Simulation summary

We ran HSE06 on r2SCAN geometries on an O atom (bonded to 2 In and 1 Zn; 3.47 Å from the defect) at an O vacancy (charge 0; the missing O was bonded to 3 In and 1 Ga; nearest metals In at 1.5 Å, Ga at 1.8 Å, In at 2.6 Å, In at 2.7 Å and Ga at 3.2 Å) in InGaZnO<sub>4</sub> in a low-density amorphous state at 5.53 g/cm³ (remark: such values missed their lab check; a learned potential made the glass; includes a lasting rearrangement of the glass) and found that its C_Q (e²qQ/h) of ¹⁷O is 5.28 MHz.